Task: estimate the r2SCAN + SOC result for In4SiS4 in Cc (remark: The undoped crystal's own electrons and holes change the coefficient by 10 μV/K or more up to 10¹⁸ per cm³ at 900 K, and the second set's often at heavier doping and lower temperature too. Those values hang on the gap, and on giving electrons and holes the same relaxation time. r2SCAN usually makes a gap too narrow. HSE06 gives these bands a gap of 1.18 eV).
Answer: intrinsic Seebeck coefficient at 600 K with DOS scattering 159 uV/K and intrinsic Seebeck coefficient at 900 K with DOS scattering 116 uV/K

Task: estimate the r2SCAN+rVV10 result for Al<sub>3</sub>Te<sub>3</sub>I in Pnma (at 600 kelvin).
Answer: 50% quantile of the κ<sub>L</sub>-weighted phonon frequency distribution 46 1/cm and 90% quantile of the κ<sub>L</sub>-weighted phonon frequency distribution 93 1/cm